First-principles data

## MnS2(001) slab (Pa-3), 5.4 Å thin film
r2SCAN results
work function: 4.40 eV

## HfZr2NbN4 (P-6m2), (11-20) surface, 4.6 Å film
PBEsol results
surface energy: 2.70 J/m²

## NbTaN2 (Imm2), neutral Ta vacancy defect (Vac_{Ta}), 32-site supercell, all Δμ = 0 relative to the elemental phases
r2SCAN+rVV10 results
remark: doubtful: it includes the strain energy of another functional's geometry
formation energy: 4.05 eV

## AlInSc2N4 (C2/m)
PBE results
lattice constant a: 10.33 Å
lattice constant b: 3.174 Å
lattice constant c: 5.517 Å
density: 5.375 g/cm³
mean distance to the nearest neighbour: 2.175 Å
β of the conventional cell: 100.6 °

## Mn3O4 (I41/amd), N at the O position (N_{O}), 1 out of 16
PBE results
remark: not the ground state
substitution energy: 2.70 eV

## CoNi6 (C2/m), (100) surface, 14.9 Å film
PBEsol results
net magnetic moment: 0.79 μB per atom

## Cu2Sb-type AlMnGe(001) slab (P4/nmm), 17.5 Å thin film
PBEsol results
mean distance to the nearest neighbour: 2.539 Å
distance between the film's outermost nuclei: 15.33 Å
shortest distance between two atoms: 2.507 Å

## SnGeSi8C10 (C222)
PET-OMat-S (machine-learned potential) results
formation energy: -0.06 eV per atom

## WCaBa2O6 (I4/m), neutral F interstitial defect (F_{i}), periodic cell with 30 atoms
PBEsol results
net spin moment of the cell: 1 μB
largest spin moment on one atom: 0.433 μB

## Hf3Se5S (P31m)
rev-vdW-DF2 results
hole mass (harmonic mean over directions): 0.309 m_e
shear modulus (Hill average): 26.13 GPa
Young's modulus (Hill average): 63.73 GPa
highest zone-centre vibration of the computed cell: 288.2 cm⁻¹
energy of mixing from HfSe2 and HfS2 in the P-3m1 structure: 1.740 meV/atom
Poisson's ratio (Hill average): 0.220

## Si2CGe(11-20) slab (R3m), 5.0 Å thin film
r2SCAN results
remark: doubtful: the cells may differ in a second way, such as a distortion that only some of them made, so their differences needn't come from the stated change
surface energy: 0.88 J/m²

## NiCoMn2(110) slab (P4/mmm), 6.1 Å thin film
PBEsol results
net magnetic moment: 2.10 μB per atom

## ZrHf3O8 (Pmm2), In at the Hf position (In_{Hf}) (site 2 of 2), 1 out of 6
HSE06 results
remark: doubtful
net spin moment of the cell: 0.001 μB
largest spin moment on one atom: 0.115 μB

## L12 Ir3Hf, neutral Hf vacancy defect (Vac_{Hf}), periodic cell with 32 atoms
r2SCAN results
mean outward shift of the defect site's first shell of neighbours: -0.079 Å
largest shift of a host atom: 0.079 Å

## PbSeO3(001) slab (P21/m), 6.4 Å thin film
LDA results
remark: doubtful: it includes the strain energy of another functional's geometry
surface energy: 0.22 J/m²

## rutile GeO2(100) slab (P42/mnm), 11.2 Å thin film
HSE06 results
ionization potential: 9.74 eV

## CuO (P42/mmc), neutral O interstitial (O_{i}), 32-site supercell, μ_Cu at the Cu-rich limit
PBE results
formation energy: 2.95 eV

## NbTaP2 (Imm2)
PBEsol results
volume: 15.5 Å³ per atom

## In2Ga2AlP5 (Imm2), (010) surface, 4.0 Å film
optB88-vdW results
ionization potential: 5.43 eV

## TiTl2F6 (P-3m1)
LDA results
volume: 14.6 Å³ per atom

## cubic ReO3 (Pm-3m), W substituting for Re, 1 in 8
PBE results
remark: doubtful: the k-mesh, or the interpolation on it, may be too coarse
density of states within about 0.4 eV of the Fermi level: 0.234 states/eV per atom

## MoFeB (P-62m)
PBEsol results
formation energy: -0.44 eV per atom

## wurtzite InP(10-10) slab (P63mc), 10.7 Å thin film
PBE results
ionization potential: 5.08 eV
expt.: InP (F-43m): ionisation energy 5.85 eV

## diamond-cubic Ge (Fd-3m), neutral Ge interstitial (Ge_{i}), 32-site supercell, all Δμ = 0 relative to the elemental phases
MACE-MPA-0 (machine-learned potential) results
formation energy: 2.74 eV

## wurtzite BN(10-10) slab, 4.4 Å thin film
HSE06@PBE results
calculated band gap: 5.54 eV
expt.: bulk BN (hexagonal, P63/mmc): band gap 5.8 eV (298 K)

## VNbN2 (P3m1)
PET-MAD-S 1.6 (machine-learned potential) results
formation energy: -1.00 eV per atom

## InGaO2 (P3m1)
LDA results
calculated band gap: 0.00 eV

## InGaAlN3 (P3m1), neutral N vacancy (next to 3 Al and 1 Ga), 36-atom cell, from the pure elements
PBEsol results
formation energy: 4.59 eV

## rock-salt ErP
PBE results
remark: doubtful
density of states within about 0.4 eV of the Fermi level: 2.358 states/eV per atom
spin polarisation near the Fermi level: -85.75 %

## VTaO5(010) slab (P21/m), 7.4 Å thin film
rSCAN results
ionization potential: 6.98 eV

## CuNiCo(110) slab (Imm2), 10.1 Å thin film
r2SCAN results
density of states within about 0.2 eV of the Fermi level: 0.772 states/eV per atom
spin polarisation near the Fermi level: -63.22 %
largest spin moment on one atom: 1.951 μB

## sinoite (Si2N2O), (010) slab, 11.1 Å thin film
HSE06 results
calculated band gap: 4.54 eV